DFT results

At the r²SCAN level, hexagonal Y₃Rh₂IrIn₃ (P6̄2m) shows a wavelength of the dip in reflectivity of 600 nm and a reflectance at the dip of 44 %. At the r²SCAN level, triclinic V₂Mo₁₃ (P1̄) shows a C24 of -22.1 GPa, a C25 of -20.0 GPa, a C26 of 18.2 GPa, a C34 of 26.8 GPa, a C35 of -15.9 GPa and a C36 of -9.3 GPa.